Task: estimate the PBE result for zinc-blende TiC in F-43m.
Answer: compression modulus 165 GPa
When TiC (Fm-3m) is measured, the bulk modulus is 240 GPa.